First-principles data

Q: What does transition-state theory on r2SCAN+rVV10 give for a Cl monomer on Ta(110) (remark: this method missed its lab check on barriers)?
A: The rate per path of hopping in the easiest direction (25 °C) is 410000 s⁻¹, the rate per path of hopping in the easiest direction (100 °C) is 8.7e+06 s⁻¹, the rate per path of hopping in the easiest direction (250 °C) is 2.8e+08 s⁻¹ and the rate per path of hopping in the easiest direction (400 °C) is 1.9e+09 s⁻¹.

Task: estimate the r2SCAN (VASP) result for P on C's site at the triple Shockley stacking fault (5,3) on (0001) in SiC [P63mc] (4H polytype, Zhdanov numbers counted towards the Si face, charge +1) (remark: not checked against measurements; uncertain by about 0.01 eV from the potential step across the fault).
Answer: segregation energy (on the site nearest the fault plane, negative if bound, from the bulk's cubic site, from the side of the polar fault on which the guest's energy is lower) 0.224 eV and segregation energy (on the lowest site near the fault, negative if bound, from the bulk's cubic site, from the side of the polar fault on which the guest's energy is lower) 0.101 eV

Q: What does harmonic transition-state theory on rev-vdW-DF2 give for the reaction O2* → 2 O* on Ru/Si-terminated CsCl-type RuSi(110) precovered with 13.4 O per nm² (0.97 nm² of surface per periodic cell) (remark: this method missed its lab check on clean surfaces' barriers; the layer has a lower arrangement that the search missed; the surface itself rearranges; the layer rearranges into a higher form than its reference, and a lower one may exist; may include a further rebuilding of the surface; the path may rise further; any barrier to entering the layer is left out; only an estimate, as no saddle converged)?
A: The log10 of the reaction probability per collision from the gas (300 °C, if the layer doesn't block it) is 0.0.

Q: What does PBEsol ΔSCF on HSE06 geometries give for an O atom (bonded to 1 Si at 1.61 Å and 1 Al at 1.74 Å with an angle of 168°; 3.3 Å from the defect's centre; 1.2 Å into the amorphous Al2O3 from the interface) at a Si dangling bond (backed by three Si) (charge 0; spin moment 1 μB; 0.6 Å into the Si from the interface) in a stack of Al₂O₃ on (001)-oriented Si (remark: atoms' shifts narrowly missed their lab check; one small model of the interface; the mean of any spin-split line)?
A: The core-level O 1s binding-energy shift (relative to the mean line inside the amorphous Al2O3 without the defect) is -1.07 eV.

Q: What does PBEsol on r2SCAN geometries give for one Ga interstitial in carbon-doped oxide (SiCOH) with one in four bridges being CH₂ (net charge +1, mean of the cells) (remark: not checked against measurements; the glass is a bond-switching model)?
A: The barrier to migrate 10 Å from its lowest site is 0.60 eV.

Task: estimate the r2SCAN+rVV10 result for the band of the skeletal bend at Mo bonded to Cl and four O (mixed with the skeletal bend at Hf bonded to seven O; one mode per cell) at the reacting site after the step MoO2Cl2 → MoO2Cl* + Cl* on clean monoclinic HfO₂(1̄11) surface (cell covering 1.3 square nanometres) (remark: such values missed their lab check in r2SCAN+rVV10; the product may have lower forms).
Answer: harmonic wavenumber 488 cm-1

Q: What does r2SCAN on r2SCAN+rVV10 geometries give for a Si atom (bonded to 4 H) of gaseous silane (SiH4) (free molecule)?
A: The Bader charge of Si (ground state) is 2.60 e and the Bader charge of Si (with the core hole, counting its charge) is 1.66 e.

Q: What does HISS give for a substitutional B atom paired with a substitutional In atom in diamond cubic elemental silicon (net magnetization 0 μB (q = 0), 1 μB (q = -1)) (remark: the spin is unsure; such values missed their lab check)?
A: The emission width at 0 K (electron capture at charge 0) is 0.16 eV and the emission width at 0 K (hole capture at charge -1) is 0.10 eV.

Task: estimate the r2SCAN result for an O atom (bonded to 2 In and 2 Zn; 3.17 Å from the defect) at an O vacancy (charge +2; the missing O was bonded to 1 In, 1 Ga and 2 Zn; nearest metals Zn at 2.3 Å, Zn at 2.3 Å, Ga at 2.9 Å, Ga at 3.2 Å and In at 3.7 Å) in amorphous mixed oxide of indium, gallium and zinc in the atomic proportions 4:2:3 (remark: not checked against measurements; a learned potential made the glass; includes a lasting rearrangement of the glass; without the cell's charged background, about 0.2 eV higher per unit of positive charge; with the core hole its sign may differ).
Answer: initial-state O 1s binding-energy shift (relative to its element's mean in the defect-free film) 0.45 eV and initial-state O 1s binding-energy shift (relative to the same atom without the defect) 0.27 eV

Task: estimate the HSE06 on r2SCAN+rVV10 geometries result for polar orthorhombic (Pca21) Hf0.5Zr0.5O2 with S on 3.12% of the anion sites (stress-free, one quasi-random Hf16Zr16O62S2 cell, lowest unconstrained path found for polarization reversal in 32 formula units).
Answer: calculated band gap (at the transition state) 4.07 eV

Task: estimate the r2SCAN result for a single H substituting for one O in amorphous Ga–Zn oxide of composition Ga:Zn = 2:1 (Ga-bound H in charge state +1, bond length 1.55 Å, min. H···O separation 2.77 Å) (remark: a learned potential made the glass; this method's wavenumbers just missed their lab check).
Answer: highest harmonic wavenumber of H 1953 cm-1 and Bader charge of H -0.39 e

Q: What does PBE0-D3(BJ)/SMD//B3LYP-D4 give for the reaction H₃PO₄ + Ge(OH)₃(NH₂) → NH₃ + P(O)(OH)₂(OGe(OH)₃) in water (undissociated solutes at 1 mol L⁻¹ in pure water, no explicit solvent molecules) (remark: checked against only a few measurements)?
A: The Gibbs energy of reaction at 25 °C is -15.3 kJ/mol.

Task: estimate the r2SCAN result for c-Ge (Fd-3m) containing 1.4×10²¹ Si atoms per cm³ on lattice sites (3.12 at.%) (periodic neutral impurities, r2SCAN lattice of the undoped host, spin-orbit coupling neglected, conduction band minimum taken at the L point) (remark: the same calculation in HSE06 missed its lab check; the band edge that is followed isn't the host's outermost in this method).
Answer: calculated change in the band gap on doping (between the host-like band edges) 0.026 eV

Task: estimate the r2SCAN+rVV10//rev-vdW-DF2 result for Al(N(CH₃)₂)F* on Al-terminated Al₃Ta(110) (remark: the same calculation in rev-vdW-DF2 missed its lab check).
Answer: formation energy (against Al(s), CH4(g), NH3(g), HF(g) and H2(g)) -1.17 eV

Q: What does PBEsol on r2SCAN geometries give for Cu substituting for Ni in amorphous Ni₅₀Zr₅₀ (site-averaged) (remark: not checked against measurements; a learned potential made the glass; only 2 sites gave a value)?
A: The substitution energy (against bulk Cu and bulk Ni) is 0.70 eV.

Q: What does rev-vdW-DF2//r2SCAN+rVV10 give for the reaction O-H* + HfI4 → O-HfI3* + HI at a full inhibitor layer of butylphosphonic acid (bound by BuPO3H2 + OH* → PC4H10O3* + H2O; 3.4 per nm²), less one molecule per cell, on amorphous SiO₂ surface bearing 4.1 OH groups per nm² (cell footprint 1.45 nm²) (remark: not checked against measurements; an unconfirmed saddle; one patch of a glass that a learned potential made; the slab has a lower form)?
A: The transition-state energy (relative to the separated reactants) is -0.40 eV, the activation barrier (from the adsorbed state) is 1.41 eV and the shift of the transition-state energy by the inhibitor (inhibited less uninhibited surface, each at its best site) is 0.18 eV.

Task: estimate the ωB97M-V/SMD//B3LYP-D4 with no outer waters result for the aqueous conversion of [TiO(C2H3O2)(OH)3(H2O)]²⁻ (distorted octahedral, singlet, ligand bound by 1 carboxyl O) to [Ti(C2H3O2)(OH)5]²⁻ (octahedral, singlet, ligand bound by 1 carboxyl O) (balanced by liquid water; ligand, in any protonation state: acetate) (remark: not checked against measurements).
Answer: standard Gibbs energy change at 25 °C 4.2 kJ/mol

Q: What does rev-vdW-DF2//r2SCAN+rVV10 give for the reaction GeH3* + H* → GeH2* + H2(g) (elimination from an adsorbed fragment; the group's H leaves with the other site's H) at the two atoms of one dimer (Ge-GeH3 and Ge-H) on otherwise H-covered Ge(001)-2×1 (2.56 nm² cell) (remark: not checked against measurements; a lower path may exist; may be too high, as the path was followed without spin)?
A: The activation barrier is 1.66 eV.

Task: estimate the ωB97M-V//ωB97X-D3(BJ) result for gaseous Ti(OtBu) (name: (tert-butoxo)titanium) (remark: a ground state's spin is unsure).
Answer: ground-state spin multiplicity 2

Q: What does rev-vdW-DF2//r2SCAN+rVV10 give for the reaction O-H* + HfCl4 → O-HfCl3* + HCl at a full inhibitor layer of butanethiol (bound by BuSH + OH* → C4H9S* + H2O; 5.7 per nm²), less one molecule per cell, on wurtzite CoO(0001) with 5.7 bridging OH per nm² (a model of cobalt's native oxide) (1.40 nm² cell) (remark: not checked against measurements; from a constrained structure, not a true saddle; the top may be a constrained point on the way into the layer; this method nearly closes the oxide's gap)?
A: The transition-state energy (relative to the separated reactants) is 0.36 eV and the shift of the transition-state energy by the inhibitor (inhibited less uninhibited surface, each at its best site) is 2.42 eV.

When the (110) surface of Nb (Im-3m) is measured, the work function is 4.33 eV ((110) face, photoelectric).
Q: What does RPBE on rescaled PBEsol geometries give for columbium(110) surface [Im3̄m] (without surface reconstruction) (remark: not checked against measurements)?
A: The work function is 4.38 eV.

Q: What does r2SCAN-D4/SMD//B3LYP-D4 with no outer waters give for the aqueous conversion of [Co(C4H13N3)(H2O)3]²⁺ (octahedral, quartet, ligand bound by 3 amine N) to [Co(C4H13N3)(H2O)3]²⁺ (octahedral, doublet, ligand bound by 3 amine N) (ligand, in any protonation state: diethylenetriamine) (remark: not checked against measurements)?
A: The standard Gibbs energy change at 25 °C is 8.6 kJ/mol.

Task: estimate the PBEsol result for boron-doped wurtzite Al₀.₆₇Sc₀.₃₃N (8.33% of cation sites) (film orientation (0001), 0% biaxial strain, Al₂₈Sc₁₆B₄N₄₈ simulation cell, one quasi-random structure) (remark: the same calculation in r2SCAN+rVV10 missed its lab check).
Answer: optical permittivity perpendicular to c 5.59 and optical permittivity along c 5.90

Task: estimate the r2SCAN result for an O atom (bonded to 2 In and 1 Ga; 3.77 Å from the defect) at an O vacancy holding one H (charge +1; as H on metal; the missing O was bonded to 2 In and 1 Ga; nearest metals Ga at 1.9 Å, In at 2.0 Å, In at 2.1 Å, Ga at 3.4 Å and In at 3.6 Å) in amorphous In-Ga mixed oxide with a molar In-to-Ga ratio of 2:1 (remark: not checked against measurements; a learned potential made the glass; without the cell's charged background, about 0.2 eV higher per unit of positive charge; with the core hole its sign may differ).
Answer: initial-state O 1s binding-energy shift (relative to its element's mean in the defect-free film) -0.15 eV and initial-state O 1s binding-energy shift (relative to the same atom without the defect) 0.00 eV